Q: What does r2SCAN give for triclinic MoNb2Ti4 (No. 2)?
A: The number of electrons in occupied 3d states per Ti atom is 2.9, the occupied Ti 3d band center relative to the Fermi level is -1.25 eV, the number of electrons in occupied 4d states per Nb atom is 4.4, the occupied Nb 4d band center relative to the Fermi level is -1.72 eV, the number of electrons in occupied 4d states per Mo atom is 5.4 and the occupied Mo 4d band center relative to the Fermi level is -1.96 eV.